First-principles data

crystal, symmetry, method, remark, energy of formation [eV/atom]
Mn3Sn, P63/mmc, DFT-LDA, doubtful: it includes the strain energy of another functional's geometry, 0.24
CdZnO2, P63mc, MACE-MPA-0+D3(BJ) (machine-learned potential), -, -1.32
Ba2TiMnO6, P4/mmm, GGA-PBE, not the ground state; doubtful: it includes the strain energy of another functional's geometry, -2.60
Pd3Au3Sn2, Amm2, r²SCAN+rVV10, doubtful: it includes the strain energy of another functional's geometry, -0.25
Ge11Si3, Cm, r²SCAN+D3(BJ), doubtful: it includes the strain energy of another functional's geometry, 0.01
TiTaAl2, Pmmm, GGA-PBEsol, -, -0.33
ordered GaP0.6As0.4, R3m, PET-OMat-S (machine-learned potential), -, -0.38
Na16Eu6C, Im-3m, PBE+U, -, 0.05
SrMgTa2N4, I-4m2, GGA-PBE, -, -0.73
KTiAsCl2, P-6m2, PET-OMat-S (machine-learned potential), -, -1.30
IrSbS, Pca21, SCAN, doubtful: it includes the strain energy of another functional's geometry, -0.57
HfZrPdAl, F-43m, PET-OMat-S (machine-learned potential), -, -0.21
WMoSe6, P4mm, WC, -, 0.21
AlB3N4, Amm2, MACE-MPA-0 (machine-learned potential), doubtful: it includes the strain energy of another functional's geometry, -0.91
Mg6GaSb, P-6m2, rev-vdW-DF2, doubtful: it includes the strain energy of another functional's geometry, -0.10
CoFe, I41/amd, GGA-PBEsol, -, 0.07